{"compound": "Cl-terminated Si₀.₅Ge₀.₅(100)-(2×1) (one Cl per dimer atom)", "system": "recoil ejection of Cl from the surface, kick 50° from the outward normal at a random open azimuth to the Cl atom, which has 1 Cl-Ge bond to the surface and is outermost, 1.22 nm² cell at 0 K", "method": "r2SCAN+rVV10 on r2SCAN geometries", "remark": "not checked against measurements", "frozen-atom removal energy (to take neutral Cl far away with every atom frozen) [eV]": 3.67}
{"compound": "fluorinated monoclinic HfO2(-111), with 18.3 F per nm²", "system": "surface O atom (bonded to 3 Hf; 4.7 Å below the adsorbate-free surface's top heavy atom; one of 3 alike) beside intact adsorbed acetylacetone (enol), coverage 0.76 per nm²", "method": "r2SCAN+rVV10", "remark": "the surface is metastable, as it has a lower form; a bond of the surface opens", "shortest bond length O-Hf [Å]": 2.04, "longest bond length O-Hf [Å]": 2.10}
{"compound": "non-crystalline In-Zn oxide of metal composition In:Zn = 1:5", "system": "O atom (of a hydroxyl; neighbours Zn at 2.00 Å (which has 5 O), Zn at 2.00 Å (4 O), Zn at 2.02 Å (4 O); H at 1.022 Å; 1.02 Å from the defect) at interstitial H (charge +1; as a hydroxyl; nearest metals Zn at 2.4 Å, Zn at 2.4 Å, Zn at 2.4 Å, Zn at 2.5 Å and Zn at 2.5 Å)", "method": "r2SCAN meta-GGA", "remark": "such values missed their lab check; a learned potential made the glass", "quadrupole coupling C_Q of ¹⁷O [MHz]": -3.23, "field-gradient asymmetry η": 0.55}
{"compound": "wurtzite aluminum nitride", "space_group": "P6₃mc, no. 186", "system": "point defect H_{N}, charge -1, 1 unpaired electron, H relaxed off the site, like an interstitial beside a vacancy, no free-carrier scattering, 1e20 defects/cm³, 300 K, relaxation-time approximation", "method": "PBEsol (partly with r2SCAN force constants) + T-matrix and Boltzmann transport", "remark": "the same calculation in r2SCAN missed its lab check on dopants that give free carriers; the defect's scattering is probably a little low; leaves out scattering by the defect's spin or reorientation; the change in the bonds probably reaches beyond the atoms calculated; from a small supercell, whose images affect the defect strongly", "phonon frequency (below which 50% of the heat is carried) [THz]": 4.7, "phonon mean free path (below which 50% of the heat is carried) [nm]": 87}
{"compound": "reaction Rh(acac)(CO)2* → Rh(CH3C(O)CHC(CH2)O)(CO)2* + H* on Rh(111) precovered with 10.2 O per nm²", "system": "1.57 nm² cell, acac: acetylacetonate", "method": "harmonic transition-state theory on rev-vdW-DF2", "remark": "this method missed its lab check on clean surfaces' barriers; may be too fast, as any rise to the separated fragments isn't counted", "log10 of the forward rate constant in s⁻¹ (200 °C)": -2.2, "log10 of the forward rate constant in s⁻¹ (300 °C)": 0.4, "log10 of the forward rate constant in s⁻¹ (400 °C)": 2.2, "log10 of the reaction probability per collision from the gas (300 °C, if the layer doesn't block it)": -8.9}
{"compound": "α-alumina", "system": "point defect Cr_{Al}, charge 0, spin 3/2, about C3 symmetry, nucleus: Al with 6 O at 1.85 to 1.97 Å, 2.8 Å from the atom with the most spin, mean of 3 alike", "method": "PBEsol on HSE06 geometries", "quadrupole coupling eQVzz/h of ²⁷Al [MHz]": 1.48, "net spin on the atom (in its Voronoi cell) [electrons]": 0.003}
{"compound": "the reaction Ru(acac)2(CO)2* → Ru(acac)(CO)2* + acac* on Ru(10-15)", "system": "acac: acetylacetonate", "method": "harmonic transition-state theory on r2SCAN+rVV10//rev-vdW-DF2", "remark": "the same calculation in rev-vdW-DF2 missed its lab check on barriers; DFT didn't follow the whole path", "log10 of the forward rate constant in s⁻¹ (200 °C)": 12.1, "log10 of the forward rate constant in s⁻¹ (300 °C)": 12.2, "log10 of the forward rate constant in s⁻¹ (400 °C)": 12.3, "log10 of the backward rate constant in s⁻¹ (300 °C, per site at unit coverages)": -14.6, "log10 of the reaction probability per collision from the gas (300 °C)": 0.0}
{"compound": "amorphous SiO2 with 4.1 OH per nm²", "system": "reaction [C2H3O2]* + Mo(PhEt)2 → [C2H3O2]Mo(PhEt)* + PhEt (Mo(PhEt)2 = bis(ethylbenzene)molybdenum) at a full inhibitor layer of acetic acid (bound by AcOH + OH* → C2H3O2* + H2O; 3.4 per nm²), less one molecule per cell,, 1.45 nm² cell, gas at 10 Pa", "method": "transition-state theory on rev-vdW-DF2//r2SCAN+rVV10", "remark": "not checked against measurements; a structure isn't fully relaxed; from a constrained structure, not a true saddle; one patch of a glass that a learned potential made; the constraint may raise the top; the products lie above the transition state; the slab has a lower form; with estimated vibrations", "Arrhenius activation energy of the reaction from the adsorbed state (250 °C) [eV]": 1.62, "log10 of the rate constant of the reaction from the adsorbed state in s⁻¹ (250 °C)": -2.8}